Computed values

With SCC-DFTB+LJ (tight binding), we obtain for a (111) slab of carbon (C) (#227) (film thickness: 10.3 Å, termination: H) a calculated band gap of 7.28 eV. In experiments on bulk C (diamond II, Fd-3m), the band gap is 5.47 eV.